First-principles data

α-cristobalite SiO₂(101) slab with single (Q3) silanols at a coverage of 4.9 nm⁻², surface O atom (bonded to H and Si, and to Ga of the adsorbate; donating an H bond to O; 0.1 Å below the adsorbate-free surface's top heavy atom) beside the adsorbed product of the step O-GaEt2* + H2O → O-GaEt(OH)* + C2H6 (earlier: GaEt3 binds at O-H and loses Et as C2H6), coverage 0.61 per nm² by PBEsol ΔSCF on r2SCAN+rVV10 geometries (remark: its lab check passed, but had no case like this; the product may have lower forms) → O 1s core-level binding energy (CLBE, from the surface's pre-adsorption vacuum level, aligned to one measured peak) 539.38 eV, ΔBE(O 1s) vs. the substrate peak 1.43 eV